At the hybrid DFT (HSE06) level, the Al_{Ga}–Zn_{Ga} center in Ga1 N1 (charge 0, spin 1/2, about C1 symmetry, nucleus: Ga with 4 N at 1.93 to 1.96 Å, 1.95 Å from the atom with the most spin, the 2nd highest in isotropic coupling's size of 3 such) (remark: the isotropic part lacks core polarization) shows an A_iso(⁶⁹Ga) of -89.8 MHz and a Ga-69 dipolar hyperfine constant A_dip (A∥ = A_iso + 2A_dip) of 1.49 MHz.
At the DD-PBE0 on HSE06 geometries level, Rh on Ga's site in β-Ga2O3 (space group C2/m) (charge +1, spin 1/2, on the Ga site with 6 O at a mean 2.00 Å, about Cs symmetry, nucleus: Ga with 4 O at 1.82 to 1.88 Å, 3.36 Å from the atom with the most spin, mean of 2 alike) (remark: the isotropic part lacks core polarization) shows an A_iso(⁶⁹Ga) of -17.7 MHz and a Ga-69 dipolar hyperfine constant A_dip (A∥ = A_iso + 2A_dip) of -0.43 MHz.